polar orthorhombic (Pca21) HfO2 with C on 3.12% of the anion sites and compensating vacancies on 3.12% of the O sites, stress-free, Hf32C2O60 cell
functional: r²SCAN+rVV10
unit-cell volume per cation site: 33.07 Å3
⟨δ_polar⟩ of the anions from fluorite sites: 0.280 Å

Mg-Si co-doped h-BN-like AlN (8.33% Mg, 8.33% Si of cation sites), constrained to be planar, on a wurtzite-phase (0001) template at +3% epitaxial strain, single quasirandom Al40Mg4Si4N48 supercell
functional: r²SCAN+rVV10
unit-cell volume per cation site: 18.88 Å3
c/a ratio: 1.327
(σxx + σyy)/2 with z along the plane normal, tensile positive: -14.4 GPa

sodium and indium co-doped zinc blende ZnO, 4.17 at.% Na and 4.17 at.% In on the cation sublattice, zero stress, one Zn44Na2In2O48 special quasirandom structure (SQS)
functional: r²SCAN+rVV10
unit-cell volume per cation site: 23.92 Å3

antipolar orthorhombic (Pbca) Hf0.5Zr0.5O2, clamped to the polar phase's (011) plane at +2% biaxial strain, in its own lowest orientation, one quasi-random Hf16Zr16O64 cell
functional: r²SCAN+rVV10
unit-cell volume per cation site: 34.12 Å3
(σxx + σyy)/2 with z along the plane normal, tensile positive: 9.0 GPa

Be/Hf co-substituted wurtzite GaN with cation-site fractions of 16.7% Be and 16.7% Hf, zero stress, one Ga32Be8Hf8N48 SQS supercell, best unconstrained minimum-energy path found for switching 48 f.u.
functional: r²SCAN+rVV10
average volume per cation in the transition-state structure: 22.95 Å3
c/a ratio in the transition-state geometry: 1.613
calculated VBM–CBM gap (at the transition state): 2.34 eV

polar o-ZrO2 with 12.5% of the cations replaced by Sc and 3.12% of the O sites left vacant as compensation, Zr28Sc4O62 SQS (one configuration), (111) film strained biaxially by 0%, collective polarization reversal, anions crossing the cation planes, Pbcm-mediated
functional: r²SCAN+rVV10
remark: the polar phase is strongly distorted
average volume per cation in the transition-state structure: 33.43 Å3
calculated VBM–CBM gap (at the transition state): 3.58 eV

polar o-ZrO2 with 6.25% of the cations replaced by La and 1.56% of the O sites left vacant as compensation, Zr30La2O63 SQS (one configuration), (001) film strained biaxially by -3%, collective polarization reversal, anions crossing the cation planes, Pbcm-mediated
functional: r²SCAN+rVV10
average volume per cation in the transition-state structure: 33.17 Å3
calculated VBM–CBM gap (at the transition state): 3.68 eV

orthorhombic antipolar HfO2 (space group No. 61, Pbca) containing yttrium on 6.25% and niobium on 6.25% of its cation sites, polar-phase (001) in-plane lattice, ε∥ = -2%, this phase in its lowest-energy epitaxial orientation, single quasirandom Hf28Y2Nb2O64 supercell
functional: r²SCAN+rVV10
unit-cell volume per cation site: 33.11 Å3
(σxx + σyy)/2 with z along the plane normal, tensile positive: 0.4 GPa

La-doped antipolar orthorhombic Pbca Hf0.5Zr0.5O2 with 12.5% La on the cation sites and 3.12% charge-compensating O vacancies on the O sites, polar-phase (001) in-plane lattice, ε∥ = -2%, this phase in its lowest-energy epitaxial orientation, single quasirandom Hf14Zr14La4O62 supercell
functional: r²SCAN+rVV10
unit-cell volume per cation site: 34.48 Å3
(σxx + σyy)/2 with z along the plane normal, tensile positive: -1.4 GPa

o-ZrO2 (Pca2₁, polar), (101)-oriented film at -2% biaxial strain, lowest unconstrained polarization-switching path found for 32 formula units
functional: r²SCAN+rVV10
average volume per cation in the transition-state structure: 32.93 Å3
calculated VBM–CBM gap (at the transition state): 4.42 eV

ferroelectric orthorhombic ZrO2 (space group Pca21) with 1.56% of the anion sites occupied by Se, zero stress, Zr32O63Se supercell, lowest-energy unconstrained polarization switching path found for 32 formula units
functional: r²SCAN+rVV10
average volume per cation in the transition-state structure: 34.23 Å3
calculated VBM–CBM gap (at the transition state): 3.21 eV

Pca2_1 Hf0.5Zr0.5O2:Si with 6.25% Si on the cation sublattice and 1.56% uncompensated O vacancies on the O sublattice, zero stress, single Hf15Zr15Si2O63 SQS, homogeneous polarization switching via the tetragonal phase
functional: r²SCAN+rVV10
remark: the tetragonal structure is distorted
average volume per cation in the transition-state structure: 33.48 Å3
calculated VBM–CBM gap (at the transition state): 1.47 eV

strontium and germanium co-doped zinc blende AlN, 8.33 at.% Sr and 8.33 at.% Ge on the cation sublattice, zero stress, one Al40Sr4Ge4N48 special quasirandom structure (SQS)
functional: r²SCAN+rVV10
unit-cell volume per cation site: 22.22 Å3

polar o-HfO2 with 12.5% of the cations replaced by Y and 3.12% of the O sites left vacant as compensation, (111) film under +2% biaxial strain, one quasirandom Hf28Y4O62 supercell, lowest of the unconstrained polarization-reversal paths found, 32 f.u. reversed
functional: r²SCAN+rVV10
average volume per cation in the transition-state structure: 34.51 Å3
calculated VBM–CBM gap (at the transition state): 4.32 eV

Ga/Lu co-substituted wurtzite AlN with cation-site fractions of 8.33% Ga and 8.33% Lu, zero stress, one Al40Ga4Lu4N48 SQS supercell, best unconstrained minimum-energy path found for switching 48 f.u.
functional: r²SCAN+rVV10
average volume per cation in the transition-state structure: 22.21 Å3
c/a ratio in the transition-state geometry: 1.605
calculated VBM–CBM gap (at the transition state): 3.67 eV

polar o-HfO2 with 6.25% of the cations replaced by Nd and 1.56% of the O sites left vacant as compensation, polar-phase (111) in-plane lattice, ε∥ = -2%, this phase in its lowest-energy epitaxial orientation, single quasirandom Hf30Nd2O63 supercell
functional: r²SCAN+rVV10
unit-cell volume per cation site: 33.10 Å3
(σxx + σyy)/2 with z along the plane normal, tensile positive: -7.4 GPa

Li/Nb co-substituted wurtzite GaN with cation-site fractions of 16.7% Li and 16.7% Nb, stress-free, single Ga32Li8Nb8N48 special quasirandom structure, collective polarization reversal through the hexagonal-BN-like intermediate
functional: r²SCAN+rVV10
average volume per cation in the transition-state structure: 22.70 Å3
c/a ratio in the transition-state geometry: 1.362

polar orthorhombic Hf0.5Zr0.5O2 doped with 3.12% Mg (cation-site basis) with both compensating (1.56%) and uncompensated (1.56%) vacancies on the O sites, zero stress, one Zr16Hf15MgO62 special quasirandom structure (SQS)
functional: r²SCAN+rVV10
unit-cell volume per cation site: 33.39 Å3
⟨δ_polar⟩ of the anions from fluorite sites: 0.270 Å

polar orthorhombic (Pca21) ZrO2 with Sr on 3.12% of the cation sites and Mo on 3.12% of the cation sites, σ = 0, one Zr30SrMoO64 SQS supercell, coherent polarization reversal with polar/spacer layer exchange
functional: r²SCAN+rVV10
average volume per cation in the transition-state structure: 34.37 Å3
calculated VBM–CBM gap (at the transition state): 2.44 eV

polar orthorhombic (Pca21) ZrO2 with Y on 3.12% of the cation sites and V on 3.12% of the cation sites, zero stress, one Zr30YVO64 SQS supercell, best unconstrained minimum-energy path found for switching 32 f.u.
functional: r²SCAN+rVV10
average volume per cation in the transition-state structure: 34.11 Å3
calculated VBM–CBM gap (at the transition state): 2.52 eV

La–Sc co-doped polar o-phase ZrO2 (Pca2_1) with La on 6.25% and Sc on 6.25% of cation sites, compensated by vacancies on 3.12% of O sites, σ = 0, one Zr28La2Sc2O62 SQS supercell, coherent polarization reversal with polar/spacer layer exchange
functional: r²SCAN+rVV10
remark: a more distorted form of the stress-free polar phase is lower; includes an atom's hop to another site
average volume per cation in the transition-state structure: 34.17 Å3
calculated VBM–CBM gap (at the transition state): 4.19 eV

polar orthorhombic (Pca21) Hf0.5Zr0.5O2 with Al on 3.12% of the cation sites and H on 1.56% of the anion sites, stress-free, one quasi-random Zr16Hf15AlO63H cell, uniform polarization reversal with oxygen crossing the cation planes, through Pbcm
functional: r²SCAN+rVV10
average volume per cation in the transition-state structure: 32.39 Å3
calculated VBM–CBM gap (at the transition state): 4.51 eV

polar orthorhombic (Pca21) HfO2 with Gd on 12.5% of the cation sites and compensating vacancies on 3.12% of the O sites, clamped to the polar phase's (001) plane at +2% biaxial strain, in its own lowest orientation, one quasi-random Hf28Gd4O62 cell
functional: r²SCAN+rVV10
unit-cell volume per cation site: 34.69 Å3
(σxx + σyy)/2 with z along the plane normal, tensile positive: 4.9 GPa

polar orthorhombic (Pca21) ZrO2 with La on 6.25% of the cation sites and Nb on 6.25% of the cation sites, (001) film, 0% biaxial strain, Zr28La2Nb2O64 SQS cell, homogeneous polarization switching with polar and spacer layers interchanged
functional: r²SCAN+rVV10
average volume per cation in the transition-state structure: 34.55 Å3
calculated VBM–CBM gap (at the transition state): 3.74 eV